Simulation summary

According to r²SCAN+rVV10//rev-vdW-DF2, CHC(a) → C2(a) + H(a) on the Mo(110) facet (remark: not checked against measurements) has a reaction energy at infinite separation of the adsorbed species of -0.21 eV.